compound; space group; method; result
hexagonal Ti2N2S; P63/mmc, no. 194; DFT-r2SCAN; "Ti 3d PDOS at EF (states/eV/Ti atom) 0.041; N 2p PDOS at EF (states/eV/N atom) 0.010; S 3p PDOS at EF (states/eV/S atom) 0.008"
tetragonal Y5Al2As; I4/mcm, no. 140; DFT-r2SCAN; "Y 4d PDOS at EF (states/eV/Y atom) 0.98; Al 3p PDOS at EF (states/eV/Al atom) 0.27; As 4s PDOS at EF (states/eV/As atom) 0.015; As 4p PDOS at EF (states/eV/As atom) 0.070"
orthorhombic NbRu6Al5; Cmmm, no. 65; DFT-r2SCAN; "Nb 4d PDOS at EF (states/eV/Nb atom) 0.27; Ru 4d PDOS at EF (states/eV/Ru atom) 1.09; Al 3p PDOS at EF (states/eV/Al atom) 0.18"
Ca3Ga2GeSi; Imm2; DFT-r2SCAN; "Ca 3d PDOS at EF (states/eV/Ca atom) 0.27; Ga 4s PDOS at EF (states/eV/Ga atom) 0.039; Ga 4p PDOS at EF (states/eV/Ga atom) 0.20; Ge 4s PDOS at EF (states/eV/Ge atom) 0.002; Ge 4p PDOS at EF (states/eV/Ge atom) 0.14; Si 3p PDOS at EF (states/eV/Si atom) 0.15"